Simulation summary

evGW0 from r2SCAN gives ZnInAlS4 (I-4) a smallest direct gap from eigenvalue self-consistent GW0 of 4.05 eV.
evGW0 from r2SCAN predicts that tetragonal Ag<sub>2</sub>MgSiS<sub>4</sub> (I-42m, no. 121) has a smallest direct gap from eigenvalue self-consistent GW0 of 3.23 eV.